With r2SCAN+rVV10, we obtain for a surface Mo atom (bonded to 2 O and 10 Mo, and to Cl of the adsorbate; 1.1 Å below the adsorbate-free surface's top heavy atom; one of 2 alike) beside intact adsorbed WCl5 on p(2×1)-O/Mo(110) (0.5 ML, threefold hollow) (at a coverage of 0.89/nm²) (remark: partly dissociated, with a bond stretched by over 18%; at best metastable, as a reacted form is lower) a shortest Mo–O bond length of 2.04 angstrom, a distance from Mo to its farthest bonded O neighbor of 2.06 angstrom, a lower end of the Mo–Mo bond-length range of 2.63 angstrom, a d_max(Mo–Mo) of 3.16 angstrom and a bond length between surface Mo and adsorbate Cl of 2.82 angstrom. Calculations on a Mo atom (bonded to 2 O and 2 Cl, and to 2 O of the surface) of intact adsorbed MoO2Cl2 on hydroxylated h-La2O3(0001) with 10.0 OH nm⁻² (at a coverage of 0.83/nm²) with r2SCAN+rVV10 (remark: one of several forms of this termination; the surface is metastable, as it has a lower form; partly dissociated, with a bond stretched by over 18%; a bond of the surface opens) yield a shortest Mo–O bond length of 1.71 angstrom, a distance from Mo to its farthest bonded O neighbor of 1.73 angstrom, a shortest Mo–Cl bond length of 2.37 angstrom, a distance from Mo to its farthest bonded Cl neighbor of 2.68 angstrom, a minimum Mo–O bond distance to the substrate of 1.86 angstrom and a max. Mo-O bond length (adsorbate-substrate) of 2.43 angstrom.